| Formula | Symmetry | System | Functional | Shear modulus G [GPa] | Elastic modulus [GPa] |
|---|---|---|---|---|---|
| V5N2H4 | I4/mmm, No. 139 | - | DFT-PBE | 105 | 261 |
| sodium tetrathiostannate | P-42_1c, No. 114 | - | DFT-PBE | 11 | 28 |
| TlTaO3 | P4mm, No. 99 | - | DFT-r2SCAN | 33 | 85 |
| Ca2EuCoO5 | P4mm, No. 99 | - | DFT-r2SCAN | 82 | 209 |
| SrPdTl2 | Cmcm, No. 63 | - | DFT-r2SCAN | 13 | 36 |
| Pd2Au2Sn5Bi3 | P1 | no spin | DFT-r2SCAN | 12 | 33 |
| Hf3Co2Ni2Si4 | Imm2, No. 44 | - | DFT-r2SCAN | 128 | 315 |
| BaSi | Cmcm | - | DFT-r2SCAN | 21 | 53 |
| Zr3Zn | Pm-3m, No. 221 | - | DFT-r2SCAN | 49 | 126 |
| BaTa2Se4 | Cmm2, No. 35 | - | DFT-r2SCAN | 35 | 89 |
| Hg3IBr5 | Cc, No. 9 | - | r²SCAN+rVV10 | 7 | 17 |
| YbCdSi | P6_3/mmc, No. 194 | - | DFT-r2SCAN | 37 | 91 |